{"compound": "Al2B2Sb3As", "space_group": "Cm", "method": "rev-vdW-DF2", "N(E) within ~0.4 eV of E_F [states/eV per atom]": 0.120}
{"compound": "PtTiNb2S8", "space_group": "P3m1", "system": "neutral Nb vacancy (site 1 of 2), 36-atom cell", "method": "r²SCAN+D3(BJ)-ATM+SOC", "N(E) within ~0.4 eV of E_F [states/eV per atom]": 0.387}
{"compound": "TaRh6Pt5", "space_group": "Cmmm", "system": "Au substituting for Pt (site 2 of 3), 1 in 15", "method": "vdW-DF-C09", "N(E) within ~0.4 eV of E_F [states/eV per atom]": 1.163}
{"compound": "CaZn4Si3", "space_group": "P4/mmm, No. 123", "system": "Si-site As (5-fold site), with 16.7% arsenic", "method": "DFT-PBEsol", "N(E) within ~0.4 eV of E_F [states/eV per atom]": 0.227}
{"compound": "BaMg2InGa", "space_group": "I4mm", "method": "HSEsol", "N(E) within ~0.4 eV of E_F [states/eV per atom]": 0.432}
{"compound": "Pd2Au7CuSn6", "space_group": "Pm, No. 6", "method": "optPBE-vdW", "N(E) within ~0.4 eV of E_F [states/eV per atom]": 0.349}
{"compound": "Hf3TiSe6Te2", "space_group": "P2/m", "system": "neutral Se vacancy (next to 2 Hf and 1 Ti), 24-atom cell", "method": "r²SCAN+D3(BJ)", "N(E) within ~0.4 eV of E_F [states/eV per atom]": 0.432}
{"compound": "TaIrNiZn", "space_group": "I-4m2", "system": "Cu substituting for Ir, 1 in 8", "method": "DFT (r2SCAN)", "N(E) within ~0.4 eV of E_F [states/eV per atom]": 0.490}